Calculated properties

wurtzite AlN in No. 186, O–Ge defect pair (O(N)–Ge(Al)), charge -1, spin 1/2, about C1 symmetry, nucleus: Al with 1 O at 1.84 Å and 3 N at 1.90 to 1.96 Å, 2.77 Å from the atom with the most spin
functional: PBEsol on HSE06 geometries
remark: this charge is never the stable one; the isotropic part lacks core polarization
isotropic ²⁷Al hyperfine coupling a: 68.5 MHz
axial ²⁷Al hyperfine coupling b (A∥ = a + 2b): 9.96 MHz

alpha-Al2O3 in No. 167, Li atom occupying an Al lattice site, charge -1, spin 1/2, about C1 symmetry, nucleus: Al with 6 O at 1.83 to 1.97 Å, 1.87 Å from the atom with the most spin
functional: PBEsol on HSE06 geometries
remark: the isotropic part lacks core polarization
isotropic ²⁷Al hyperfine coupling a: -18.7 MHz
axial ²⁷Al hyperfine coupling b (A∥ = a + 2b): 0.78 MHz